- 4H-SiC (space group P63mc), Ru dopant on a Si site, 4H polytype, charge -1, spin 1/2, on the hexagonal site of Si, about Cs symmetry, nucleus: Si with 4 C at 1.87 to 1.90 Å, 3.09 Å from the atom with the most spin, mean of 2 alike: hybrid DFT (HSE06) (remark: the isotropic part lacks core polarization) isotropic part of the ²⁹Si hyperfine tensor -11.0 MHz, axial component b of the ²⁹Si hyperfine tensor (A∥ = a + 2b) -0.70 MHz